Computed values

compound, symmetry, system, functional, E_form at the VBM (q = +1) [eV], E_form at the VBM (q = 0) [eV], E_form at the VBM (q = -1) [eV], E_form at the VBM (q = -2) [eV]
3C-SiC, F-43m, "Co on Si's site, in the growth that favours it most", r2SCAN with HSE06 band edges, 2.36, 3.78, 5.63, 7.94